Calculated properties

| Crystal | Space group | System | Functional | Volume [Å³/atom] |
|---|---|---|---|---|
| Ga$_5$N$_3$As$_2$ | No. 160 | (10-10) biaxial strain, ε = +2% | DFT-PBEsol | 16 |
| VAu4 | I4/mmm | +3% biaxial strain in the (001) plane | HSE03 | 17 |
| Pt4Ta3Nb | I4/mmm | - | optPBE-vdW | 17 |
| Ge$_5$Si$_2$C | No. 156 | uniaxial strain ∥ [11-20]: -1.5% | DFT-PBEsol | 19 |